GGA-PBE predicts that the (100) surface of cobalt nickel silicide Co2NiSi6 (Immm, orthorhombic) (7.6 Å film) has a specific surface energy of 1.58 J m⁻².

r²SCAN gives the (010) surface of monoclinic NaOH (8.4 Å film) a z_max − z_min of the slab's atomic positions of 7.839 angstrom and a minimum nearest-neighbour distance of 0.961 angstrom.

GGA-PBEsol gives the ruthenium nickel silicide RuNiSi4 (P4/mmm, tetragonal) a density of states within about 0.2 eV of the Fermi energy of 0.356 states/eV per atom.

PET-MAD-S 1.6+D3(BJ) (machine-learned potential) gives a sheet of yttrium lutetium chloride YLuCl6 (C2, monoclinic) (4 layers) a cleavage energy of 0.17 J m⁻².

GGA-PBE gives Zn_Al (site 2 of 2) in scandium gallium aluminum sulfide ScGaAl2S6 (R3, rhombohedral) (1 in 6) a lattice parameter a of 6.257 angstrom, a cell parameter along the c axis of 16.76 angstrom, an average nearest-neighbor distance at the 6-coordinate dopant site of 2.529 angstrom and a relative change in mean atomic volume of 0.588 %.

GGA-PBE gives Li_i⁰ in ordered Sn0.125Si0.375Ge0.5 (P1, triclinic) (32-atom cell) a largest atomic shift in the host crystal of 0.085 angstrom.

LDA predicts that the (10-10) surface of wurtzite GaN (P6_3mc, hexagonal) (8.4 Å film) (remark: doubtful: it includes the strain energy of another functional's geometry) has a specific surface energy of 1.96 J m⁻².

GGA-PBEsol gives the (001) surface of ordered Ge0.5Si0.5O2 (P2_1/c, monoclinic) (9.4 Å film) (remark: doubtful: it includes the strain energy of another functional's geometry) a specific surface energy of 1.76 J m⁻².

GGA-PBE predicts that the (0001) surface of intermetallic ScHf3 (P6_3/mmc, hexagonal) (10.1 Å film) has an average distance from each atom to its closest neighbor of 2.998 angstrom, a z_max − z_min of the slab's atomic positions of 7.715 angstrom and a minimum nearest-neighbour distance of 2.973 angstrom.

GGA-PBEsol gives a neutral Mg vacancy in rutile MgF2 (P42/mnm) (under -2.4% of biaxial strain in the (001) plane, 24-atom cell) a total magnetic moment per cell of 2 Bohr magnetons and a maximum local spin moment of 0.397 Bohr magnetons.

PET-MAD-S 1.6 (machine-learned potential) gives MgY2GeSb (Pmc2_1, orthorhombic) a mean atomic volume of 24.5 Å^3/atom.

r²SCAN predicts that F_i⁰ in AgAlSb4O12 (P2/m, monoclinic) (36-atom cell) has a density of states within about 0.4 eV of the Fermi energy of 0.140 states/eV per atom.

r²SCAN gives ordered HfSn0.5Si0.25Ge0.25O4 (P-4m2, tetragonal) a m_h* (harmonic average over directions) of 1.470 m_e.

PET-OMat-S (machine-learned potential) gives the strontium tin bismuth phosphide Sr2SnBiP2 (P4mm, tetragonal) a B_0 of 40 GPa.

HSE06@PBE predicts that the (100) surface of ordered Na0.5Li0.5GaTe2 (I-4, tetragonal) (16.9 Å film) has a computed band-gap energy of 2.27 eV.

Experimentally, CdCl2 (R-3m) has a formation enthalpy of -389 kJ/mol, or -1.34 eV/atom (C19, 298 K). rVV10 gives the cadmium chloride CdCl2 (R-3m, rhombohedral) a formation energy per atom of -1.28 eV/atom.